First-principles data

r2SCAN+rVV10 run on rhombohedral Hg4Li3RbBr12 (space group R32, No. 155) finished: mean Bader basin volume V_Bader of Rb = 31.4 Å³, mean Bader basin volume V_Bader of Li = 3.8 Å³, mean Bader basin volume V_Bader of Hg = 28.1 Å³, mean Bader basin volume V_Bader of Br = 39.0 Å³
HSE06 run on armstrongite (CaZrSi6O15·2H2O) finished: calculated minimum vertical gap between the valence and conduction bands = 6.79 eV, calculated band gap with SOC = 6.75 eV
r2SCAN+rVV10 run on monoclinic C14H12Cl2Cu2N6 (space group C2/c, No. 15) finished: absolute value of the nuclear quadrupole coupling constant of chlorine = 12.9 MHz, highest ν_NQR(Cl) = 6.48 MHz
r²SCAN run on orthorhombic Ac4O8PCl (space group Pmn21, No. 31) finished: average QTAIM charge of Ac = 2.29 e, average QTAIM charge of P = 3.85 e, average QTAIM charge of O = -1.52 e, average QTAIM charge of Cl = -0.83 e